Calculated properties

- NH2NH adsorbed on Mo(110) precovered with 1.1 PhMe per nm², 1.75 nm² cell: rev-vdW-DF2 (remark: this method missed its lab check on clean surfaces) formation energy w.r.t. NH3(g) + H2(g) -0.25 eV
- beta-gallium(III) oxide, H interstitial defect neighboring Ca at the Ga position (H_i–Ca_Ga), 6-fold O-coordinated Ga site, mean distance 2.00 Å, total magnetic moment 1 μB for q = +1 and 0 μB for q = 0: DD-r2SCAN charge-state transition level (+/0) referenced to the VBM 1.26 eV, charge-state transition level (+/0) under the CBM 4.28 eV
- the reaction Al(N(CH3)2)* + H* → Al* + HN(CH3)2* on Al-terminated NiAl(100): harmonic transition-state theory on RPBE//rev-vdW-DF2 (remark: the saddle is only one stage's, and another may be higher; DFT didn't follow the whole path) log₁₀(k_1/s⁻¹), forward step, per site with θ = 1 for each adsorbed reactant, T = 200 °C 3.5, log₁₀(k_1/s⁻¹), forward step, per site with θ = 1 for each adsorbed reactant, T = 300 °C 5.4, log₁₀(k_1/s⁻¹), forward step, per site with θ = 1 for each adsorbed reactant, T = 400 °C 6.7, log10 of the reverse reaction rate per site in s⁻¹ at unit coverages and 300 °C 6.2
- a-InGaZnO (In:Ga:Zn = 4:2:3), H atom (neighbours Ga at 1.59 Å (which has 3 O); nearest O at 2.50 and 2.60 Å) at an O vacancy with one H 3.5 Å away (charge 0; as H on metal; the missing O was bonded to 1 In, 1 Ga and 2 Zn; the metals nearest to the vacant site are In at 1.7 Å, In at 2.2 Å, In at 2.3 Å, Zn at 2.9 Å and Ga at 3.4 Å): HSE06 on r2SCAN geometries (remark: not checked against measurements; a learned potential made the glass; this form is never the stable one in HSE06) ¹H a_iso 6.1 MHz, ¹H HFCC (smallest-magnitude principal component) 4.8 MHz, ¹H hyperfine interaction along the principal axis of second-strongest coupling 5.3 MHz, strongest principal hyperfine coupling to the hydrogen-1 nucleus 8.0 MHz
- a-InGaZnO (In:Ga:Zn = 1:2:1), H atom (of a hydroxyl; nearest O at 0.968 and 2.55 Å; its O has In at 2.26 Å (which has 6 O), Zn at 2.34 Å (5 O), Zn at 2.42 Å (5 O), In at 2.64 Å (6 O)) at interstitial H (charge -1; as a hydroxyl; nearest metals In at 2.5 Å, Zn at 2.6 Å, In at 2.7 Å, In at 2.7 Å and Zn at 2.8 Å): DFT-r2SCAN (remark: such values missed their lab check, which had only other elements; a learned potential made the glass; it may ionize in a larger cell; metals trap two of the electrons, and in HSE06 such forms are almost never as stable as charge +1; includes a lasting rearrangement of the glass) ²H quadrupole coupling constant C_Q 0.295 MHz, EFG asymmetry parameter η 0.04
- alpha-aluminum oxide, Au at the Al position (Au_Al), overall spin moment 1 μB when the defect charge is -1, 0 μB when it is -2: DFT-r2SCAN configuration coordinate displacement ΔQ for the -1/-2 transition 6.01 amu^½ Å, peak atomic displacement for the -1/-2 charge-state pair 0.40 Å
- the gas-phase oxidative addition Ru(chd)(CO)2 + H2S → RuH(chd)(SH)(CO)2, chd: 1,3-cyclohexadiene: transition-state theory with Eckart tunneling on ωB97M-V//ωB97X-D3(BJ) (remark: this method missed its lab check on rates; overstated, as the saddle lies below the reactants; may be far slower at low pressure) log10 of the high-pressure-limit rate constant (cm³ molecule⁻¹ s⁻¹) at 100 °C -10.3, log10 of the high-pressure-limit rate constant (cm³ molecule⁻¹ s⁻¹) at 200 °C -11.1, log10 of the high-pressure-limit rate constant (cm³ molecule⁻¹ s⁻¹) at 300 °C -11.5, log10 of the high-pressure-limit rate constant (cm³ molecule⁻¹ s⁻¹) at 400 °C -11.8
- amorphous In-Ga mixed oxide with a molar In-to-Ga ratio of 3:1, O atom (neighbours In at 2.05 Å (which has 5 O), In at 2.06 Å (5 O), In at 2.10 Å (6 O)), defect-free, melt-quenched sample 7, broadened by 1 eV, energy scale aligned to the experimental peak of ZnO: LAK with a full core hole on r2SCAN geometries (remark: not checked against measurements; a learned potential made the glass) O K-edge absorption intensity at the top of peak 1 of 3 (as a cross section) 0.95 Mb, σ_abs at O K-edge peak 2 of 3 0.71 Mb, O K-edge NEXAFS cross section at the 3rd of 3 maxima 0.39 Mb
- (110)-oriented AlAs surface, otherwise free of adsorbates, reaction Cl* + H* → HCl(g) (recombinative desorption) at two top atoms that face each other across a trough (Al-Cl and As-H), A_cell = 1.36 nm²: RPBE//r2SCAN+rVV10 (remark: r2SCAN+rVV10 missed its lab check on barriers; no saddle was found) barrier height ΔE‡ 0.96 eV
- tetragonal (P42/nmc) HfO2 with La on 3.12% of the cation sites, Y on 3.12% of the cation sites and compensating vacancies on 1.56% of the O sites, stress-free, one quasi-random Hf30LaYO63 cell: DFT-r2SCAN (remark: the same calculation in r2SCAN+rVV10 missed its lab check; the tetragonal cell is distorted, and is tetragonal only on average) average low-frequency dielectric constant at constant strain 30.5, lowest eigenvalue of the clamped static dielectric tensor 21.9, intermediate principal low-frequency dielectric constant at constant strain, ionic plus electronic 32.2, highest principal component of the static clamped-strain permittivity 37.4
- aqueous Ta-O scission with H2PO4⁻ as the etching species (TaO(OH)2-OTaO(OH)2 cluster for Ta2O5), 3 additional explicit water molecules, 1 M etchant, pathway in which the metal first binds the incoming group: ωB97M-V/SMD//B3LYP-D4 (remark: this method missed its lab check; includes the metal's uptake of water; the metal may hold too few waters; forms with a further bridge, which can be much lower, were left out) free energy of the pre-reaction complex with respect to the isolated reactants at 25 °C -82.7 kJ/mol, relative Gibbs energy of TS1 (Ta-O formation, 25 °C, separated reactants taken as zero) -68.3 kJ/mol, Gibbs energy change at 25 °C from the separated reactants to the first intermediate (bond uncleaved, metal bearing a new group other than water) -119.7 kJ/mol, relative Gibbs energy of TS2 (hydrogen transfer, 25 °C, separated reactants as zero) -96.9 kJ/mol, free energy of intermediate 2, with the bond unbroken and a new non-aqua ligand on the metal centre, relative to the isolated reactants at 25 °C -102.7 kJ/mol, free energy of the third transition state (Ta-O bond breaking) with respect to the isolated reactants at 25 °C -66.3 kJ/mol
- a single Au adatom on Ni(111) under 1.5% of biaxial compression: r2SCAN+rVV10 (remark: this method missed its lab check on metal adatoms) atomic adsorption energy with respect to the isolated atom (negative means binding) -3.539 eV
- baddeleyite-type hafnia, Cu interstitial defect neighboring Al at the Hf position (Cu_i–Al_Hf), charge +1, spin 1/2, about C1 symmetry, nucleus: Hf with 7 O at 2.04 to 2.22 Å, 3.88 Å from the atom with the most spin: DFT-HSE06 (remark: hardly checked against measurements for such a metal; the isotropic part lacks core polarization) isotropic hyperfine coupling constant of ¹⁷⁷Hf 3.08 MHz, ¹⁷⁷Hf dipolar HFC A_dip (A∥ = A_iso + 2A_dip) 0.73 MHz
- CH3 adsorbed on Si-terminated MnP-type RhSi(011) (axes b < a < c) precovered with 4.4 CH2CHCH2 per nm², slab cell with a surface area of 1.58 nm²: optB88-vdW//rev-vdW-DF2 (remark: the same calculation in rev-vdW-DF2 missed its lab check on clean surfaces; the layer rearranges into a higher form than its reference, and a lower one may exist) adsorption energy, with more negative values meaning stronger binding -2.06 eV, change in adsorbate binding energy from the clean surface (positive = weakened, negative = strengthened) 0.56 eV
- B-site antimony with a neighboring hydrogen adatom in a substrate-free single layer of h-BN: DFT-HSE06 (remark: depends on the cell's size; not checked against measurements) association energy for neutral pair from neutral constituents (isolated defects minus complex) 1.82 eV
- non-crystalline In2O3, In atom (bonded to 6 O; 2.61 Å from the defect) at interstitial H (charge -1; as a hydroxyl; nearest metals In at 2.5 Å, In at 2.6 Å, In at 2.7 Å, In at 2.9 Å and In at 3.0 Å): DFT-r2SCAN (remark: such values missed their lab check, which had only other elements; a learned potential made the glass; it may ionize in a larger cell; metals trap two of the electrons, and in HSE06 such forms are almost never as stable as charge +1) ¹¹⁵In quadrupolar coupling constant C_Q -138 MHz, EFG asymmetry parameter η 0.89